First-principles data

GGA-PBEsol predicts that TiPtSiGe in #4 (2 + 2 superlattice) has a mean distance from Ge to its 8 nearest neighbours of 2.637 Å and a mean distance from Si to its 8 nearest neighbours of 2.589 Å.